Computed values

Compound, Space group, Theory, Remark, Result
Pb3CaTe4, Cmmm, GGA-PBEsol, doubtful, directionally averaged hole effective mass (harmonic mean) 0.116 m_e
AgCa2Br5, C2/c, r²SCAN, doubtful, directionally averaged hole effective mass (harmonic mean) 0.960 m_e
GeI6ScTl, #149, GGA-PBEsol, -, directionally averaged hole effective mass (harmonic mean) 3.545 m_e; Hill shear modulus 6.24 GPa; Young's modulus E in the Hill approximation 16.53 GPa; second-order elastic constant C11 31.24 GPa; second-order elastic constant C12 16.71 GPa
AsAuBaSr, #216, GGA-PBEsol, -, directionally averaged hole effective mass (harmonic mean) 0.205 m_e; Hill shear modulus 25.01 GPa; Young's modulus E in the Hill approximation 63.21 GPa; second-order elastic constant C11 88.81 GPa; second-order elastic constant C12 22.45 GPa
HLiSZn, #166, optB88-vdW, -, directionally averaged hole effective mass (harmonic mean) 0.625 m_e
Ca2SCl2, P-3m1, r2SCAN+D3(BJ), -, directionally averaged hole effective mass (harmonic mean) 1.026 m_e
I2Sr2Te, #166, LDA, -, directionally averaged hole effective mass (harmonic mean) 0.530 m_e
barium azide, #70, EV93, doubtful, directionally averaged hole effective mass (harmonic mean) 4.646 m_e
Ba3SrCa4Sn4, Pm, GGA-PBEsol, doubtful: the gap is so narrow that the bands may be inverted, directionally averaged hole effective mass (harmonic mean) 0.484 m_e
N2OTiZr, #12, LDA, -, directionally averaged hole effective mass (harmonic mean) 0.336 m_e
Po3SSr4, #221, MGGAC, -, directionally averaged hole effective mass (harmonic mean) 0.387 m_e
AgBi2Sc3Se8, #160, GGA-PBEsol, -, directionally averaged hole effective mass (harmonic mean) 0.583 m_e; Hill shear modulus 11.84 GPa; Young's modulus E in the Hill approximation 33.19 GPa; second-order elastic constant C11 73.19 GPa; second-order elastic constant C12 42.14 GPa
CaLa2O6Zr, #146, HSE, doubtful, directionally averaged hole effective mass (harmonic mean) 2.255 m_e
GeMn2S4, #121, TASK, doubtful, directionally averaged hole effective mass (harmonic mean) 3.940 m_e
CsIO6Ti, #149, GGA-PBEsol, doubtful, directionally averaged hole effective mass (harmonic mean) 1.821 m_e
O3VZn, #63, SOGGA, -, directionally averaged hole effective mass (harmonic mean) 8.293 m_e; maximum local spin moment 0.994 Bohr magnetons
As4CaMg5, #164, GGA-PBEsol, -, directionally averaged hole effective mass (harmonic mean) 0.201 m_e; Hill shear modulus 30.79 GPa; Young's modulus E in the Hill approximation 77.76 GPa; second-order elastic constant C11 101.9 GPa; second-order elastic constant C12 43.59 GPa
H4LiNS4W, #82, rVV10, -, directionally averaged hole effective mass (harmonic mean) 1.466 m_e
AgF4Y, #123, GGA-PBEsol, doubtful: two programs disagree under PBEsol, directionally averaged hole effective mass (harmonic mean) 8.179 m_e
ordered Rb0.5Cs0.5ZnAs0.25P0.75, #8, HLE16, -, directionally averaged hole effective mass (harmonic mean) 0.276 m_e
ordered AuInS1.5Se0.5, #5, r²SCAN, doubtful, directionally averaged hole effective mass (harmonic mean) 1.067 m_e
FrLi3S2, #164, BLYP+D4+SOC, -, directionally averaged hole effective mass (harmonic mean) 2.831 m_e; Hill shear modulus 4.11 GPa; Young's modulus E in the Hill approximation 10.55 GPa; second-order elastic constant C11 15.35 GPa; second-order elastic constant C12 7.13 GPa
Ba2La2O2SSe2, #12, r²SCAN, doubtful, directionally averaged hole effective mass (harmonic mean) 1.432 m_e
ordered LiTa0.5Nb0.5Se3, #146, HISS+SOC, -, directionally averaged hole effective mass (harmonic mean) 0.573 m_e; Hill shear modulus 27.05 GPa; Young's modulus E in the Hill approximation 68.65 GPa; highest Γ-point phonon frequency of the simulation cell 314.1 cm-1; formation energy referenced to the R3c phases of LiTaSe3 and LiNbSe3 0.249 meV/atom; Voigt-Reuss-Hill Poisson ratio ν_VRH 0.269